[ωB97M-V//PBE0-D3(BJ)] the gas-phase reaction Mg(NEtMe)2 → MgH(NEtMe) + MeN=CHMe (remark: not checked against measurements): enthalpy of reaction at 298 K = 119.0 kJ/mol, free energy change ΔG for the reaction at 298 K, 1 bar = 67 kJ/mol, free energy change ΔG for the reaction at 500 K, 1 bar = 28 kJ/mol, free energy change ΔG for the reaction at 700 K, 1 bar = -11 kJ/mol
[rev-vdW-DF2//PBE0-D3(BJ)] the gas-phase reaction Ir(EtCp)(chd) → Ir(EtCp) + chd, chd: 1,3-cyclohexadiene (remark: not checked against measurements): enthalpy of reaction at 298 K = 448.5 kJ/mol
[PW6B95-D3(BJ)//ωB97X-D3(BJ)] vapor-phase conversion of Ir(CH2CHCH2)(CO)3 into Ir(CH2CHCH2)(SiH3)2(CO)3 via Si2H6 oxidative addition (remark: the same calculation in ωB97M-V missed its lab check on transition metals' reaction enthalpies): ΔH_rxn at 298 K = -70.8 kJ/mol
[r2SCAN-D4//PBE0-D3(BJ)] gas-phase reaction Mo(EtCp)2H2 + NH3 → Mo(EtCp)2H(NH2) + H2 (remark: not checked against measurements): enthalpy of reaction at 298 K = 53.0 kJ/mol
[ωB97M(2)//PBE0-D3(BJ)] gas-phase reaction Nb(CH3)3Cl2 → Nb(CH3)2Cl2 + CH3 (remark: not checked against measurements): enthalpy of reaction at 298 K = 199.1 kJ/mol
[CCSD(T)//PBE0-D3(BJ)] the gas-phase reaction MgCp2 + NH3 → MgCp(NH2) + CpH (remark: not checked against measurements): enthalpy of reaction at 298 K = 94.3 kJ/mol
[r2SCAN-D4//PBE0-D3(BJ)] gas-phase reaction TaCl4(NHMe) → TaHCl4 + HN=CH2 (remark: not checked against measurements): enthalpy of reaction at 298 K = 225.8 kJ/mol
[r2SCAN-D4//PBE0-D3(BJ)] gas-phase reaction Hf(nPr)4 → HfH(nPr)3 + propene (remark: not checked against measurements): enthalpy of reaction at 298 K = 121.6 kJ/mol
[r2SCAN-D4//ωB97X-D3(BJ)] gas-phase proton-transfer reaction InCl3 + HI → InCl2I + HCl: ΔH_rxn at 298 K = -30.2 kJ/mol
[ωB97M-V//PBE0-D3(BJ)] gas-phase reaction Ge(dmamp)2 + H2O → Ge(OH)(dmamp) + Hdmamp, dmamp: 1-dimethylamino-2-methyl-2-propoxo (remark: not checked against measurements): enthalpy of reaction at 298 K = 20.1 kJ/mol, free energy change ΔG for the reaction at 298 K, 1 bar = 4 kJ/mol, free energy change ΔG for the reaction at 500 K, 1 bar = -8 kJ/mol, free energy change ΔG for the reaction at 700 K, 1 bar = -20 kJ/mol
[PBE0-D3(BJ)] the gas-phase reaction Y(iPr)3 → YH(iPr)2 + propene (remark: not checked against measurements): enthalpy of reaction at 298 K = 107.3 kJ/mol, entropy of reaction, ΔS_rxn (T = 298 K, P = 1 bar) = 171 J/(mol K)
[r2SCAN+rVV10//PBE0-D3(BJ)] the gas-phase reaction MoBr3 → MoBr2 + Br (remark: not checked against measurements): enthalpy of reaction at 298 K = 334.3 kJ/mol